DFT results

Calculations on reacted Ti(NMe2)4 (split into C6H18N3Ti (on O and Zn) and C2H6N (on Ga)) on bare amorphous InGaZnO4 (coverage 0.86 per nm²) with r2SCAN on r2SCAN+rVV10 geometries (remark: one small patch, and a learned potential made the glass; other products may be lower) yield a ΔE_vac relative to the adsorbate-free surface of -1.99 eV. Calculations on a Co substitutional on C in TiC in Fm-3m with optB86b-vdW on r2SCAN geometries (remark: not checked against measurements) yield a dissolution energy of Co with bulk Co and diamond as reference states of 3.97 eV. Calculations on an O atom (bonded to 2 Ga and 2 Zn at 1.87 to 2.27 Å) in a-InGaZnO (In:Ga:Zn = 1:3:2) (quenched, defect-free, sample ID 2) with r2SCAN with semicore states (remark: such values missed their lab check; a learned potential made the glass; the sign means little, as η is near 1) yield an oxygen-17 quadrupolar coupling C_Q of 3.51 MHz. With r2SCAN ΔSCF, we obtain for a pair made of a Mg substitutional on Si and the O interstitial in beta-Si₃N₄ (charge -2, atom: N with 1 O at 1.51 Å, 2 Si at 1.71 Å and 1 Mg at 2.02 Å, 1.5 Å from the defect) (remark: such values missed their lab check) a N 1s core-level shift relative to the same site in the perfect crystal of 0.07 eV, a ΔEB(N 1s) relative to the perfect-crystal N site average of 0.17 eV, a N 1s initial-state CLS vs. the equivalent site in defect-free bulk of 0.02 eV and a ΔEB(N 1s) due to final-state effects (vs. the same site in the pristine host) of 0.05 eV. With rev-vdW-DF2 on r2SCAN+rVV10 geometries, we obtain for the reaction Si-O + NH3 → Si-NH2 + H-O of one molecule with one Si-O bond in a-SiOₓ (x = 1.75, Si₄₀O₇₀ model) (single representative bond, d(Si–O) = 1.63 Å, ∠Si–O–Si = 147°, attacked Si bonded to 3 O + 1 Si, leaving O to 2 Si) (remark: not checked against measurements; the glass is a bond-switching model; other bonds change too) an energy of the pre-reaction complex relative to the gas-phase molecule and the bare glass of 0.02 eV. With r2SCAN on r2SCAN+rVV10 geometries, we obtain for a C atom (in CH3; bonded to 3 H, and to Al of the surface) of reacted AlHMe2 (split into CH3Al (on O), H (on Al) and CH3 (on Al)) on bare, unpassivated (0001) surface of the α polymorph of Al₂O₃ (adsorbed at an areal density of 0.73/nm²) (remark: other products may be lower) a ground-state partial charge on C from Bader analysis of -0.69 e, a Bader charge on core-ionised C, counting the hole's positive charge of -1.35 e and a number of electrons gained by the adsorbate on core-hole formation from Bader analysis, which overestimates the charge transfer of 0.16. Calculations on PCl₃ on an otherwise clean Cu(111) surface (coverage 1.14 per nm², reacted: split into P (on Cu) and 3 × Cl (on Cu), 3 P-Cl bonds opened) with rev-vdW-DF2 (remark: the same calculation in r2SCAN+rVV10 missed its lab check; other products may be lower) yield an energy of reactive adsorption from the gas phase, negative for exothermic adsorption of -3.35 eV. With DFT (r2SCAN), we obtain for Mo in Im-3m (under (110)[1-11] shear, all other stress components relaxed) (remark: not checked against measurements) an engineering shear strain at peak shear stress of 18.8 %. Calculations on CH₃C(CH₂)CH₂ on the Al-terminated (110) surface of Al₃Ta with r2SCAN+rVV10//rev-vdW-DF2 (remark: the same calculation in rev-vdW-DF2 missed its lab check) yield an energy of formation from CH₄(g) and H₂(g) of 3.03 eV. Calculations on an O atom (neighbours In at 2.11 Å (which has 6 O), In at 2.23 Å (5 O), In at 2.26 Å (6 O), In at 2.48 Å (6 O); 2.39 Å from the defect) at interstitial H (charge 0; as H on metal; nearest metals In at 2.2 Å, In at 2.6 Å, Ga at 2.6 Å, In at 2.7 Å and In at 3.0 Å) in amorphous In-Ga-Zn oxide (In:Ga:Zn = 4:1:1) with LAK on r2SCAN geometries (remark: a learned potential made the glass; the structure isn't a minimum in HSE06; this form is never the stable one in HSE06) yield a s contribution to the local spin moment in the PAW sphere of 0.004 electrons and a p-orbital spin population in the atom's PAW sphere of 0.143 electrons. With DFT (r2SCAN), we obtain for an O atom (bonded to 3 In; 2.78 Å from the defect) at an O vacancy holding two H (charge 0; as two H on metals; the missing O was bonded to 3 In; nearest metals In at 1.9 Å, In at 2.1 Å, In at 2.1 Å, In at 3.7 Å and In at 3.7 Å) in amorphous In-Ga-O with In:Ga = 3:1 (remark: such values missed their lab check; a learned potential made the glass) an oxygen-17 quadrupolar coupling C_Q of 6.13 MHz and an EFG asymmetry parameter η of 0.17. Calculations on a Cl atom (bonded to 3 La of the surface) of the adsorbed product of the step MoO2Cl2 → MoO2Cl* + Cl* on pristine (0001) facet of hexagonal-phase La₂O₃ (adsorbed at an areal density of 0.83/nm²) with r2SCAN ΔSCF on r2SCAN+rVV10 geometries (remark: not checked against measurements; the product may have lower forms; a little less sure, as it converged slowly) yield a Cl 2p3/2 core-electron binding energy shift (ΔCEBE) relative to Cl bound to Mo in an isolated MoO₂Cl₂ molecule of -3.38 eV and a Cl 2p3/2 final-state shift (screening part only) vs. Mo-bonded Cl in MoO₂Cl₂(g) of -1.16 eV.